DFT results

## CsBaBi2O6 (Fm-3m, #225)
r²SCAN+rVV10, for the best-conducting or the mean polarisation results
interband onset energy (interband ε₂ = 1, best-conducting or average polarisation): 1.70 eV
lowest plasmon energy for the most conductive or the average polarisation: 1.55 eV

## Ta2N3 (P-4m2, #115)
r²SCAN+rVV10, for the best-conducting or the mean polarisation results
interband onset energy (interband ε₂ = 1, best-conducting or average polarisation): 1.51 eV
lowest plasmon energy for the most conductive or the average polarisation: 1.32 eV

## Sr3NdO4 (Pm-3m, #221)
r²SCAN+rVV10, for the best-conducting or the mean polarisation results
interband onset energy (interband ε₂ = 1, best-conducting or average polarisation): 1.36 eV
lowest plasmon energy for the most conductive or the average polarisation: 2.17 eV

## SrLaC4 (Imma, #74)
r²SCAN, for the best-conducting or the mean polarisation results
interband onset energy (interband ε₂ = 1, best-conducting or average polarisation): 2.50 eV
lowest plasmon energy for the most conductive or the average polarisation: 2.17 eV

## GeTeS2 (Pbcm, #57)
r²SCAN+rVV10, for the best-conducting or the mean polarisation results
interband onset energy (interband ε₂ = 1, best-conducting or average polarisation): 0.56 eV
lowest plasmon energy for the most conductive or the average polarisation: 2.55 eV

## Ca2YS3 (P-3m1)
r²SCAN+rVV10, for the best-conducting or the mean polarisation results
interband onset energy (interband ε₂ = 1, best-conducting or average polarisation): 0.96 eV
lowest plasmon energy for the most conductive or the average polarisation: 1.92 eV

## SbO2 (P42/mnm, #136)
r²SCAN, for the best-conducting or the mean polarisation results
interband onset energy (interband ε₂ = 1, best-conducting or average polarisation): 1.26 eV
lowest plasmon energy for the most conductive or the average polarisation: 1.83 eV

## ZrAl3C3 (P63/mmc, #194)
r²SCAN, for the best-conducting or the mean polarisation results
interband onset energy (interband ε₂ = 1, best-conducting or average polarisation): 1.95 eV
lowest plasmon energy for the most conductive or the average polarisation: 1.65 eV